Computed values

Crystal & Symmetry & Method & Result \\
\hline
Ni$_{5}$Al$_{6}$ & Cmcm, No. 63 & r2SCAN & net magnetic moment μ 0.00 μB/atom \\
CsZr$_{6}$B$_{3}$Te$_{6}$ & P-31m, No. 162 & r²SCAN+rVV10 & ΔH$_{f}$ -0.91 eV/atom \\